O4 Po1 Te1 (P212121) by hybrid DFT (HSE06) => calculated minimum direct band gap 3.36 eV
HgBe7Te8 (C2), interstitial H by the study of a defect (r²SCAN, against HSE06's band edges) => defect formation energy E_f (EF at midgap, most favorable chemical potentials) 1.67 eV
GdY16ScGa6O36 (Cm) by hybrid DFT (HSE06) => calculated band gap 5.43 eV
Cd3As2S8 (P-4n2) by HSE06+D3 => calculated band gap 3.13 eV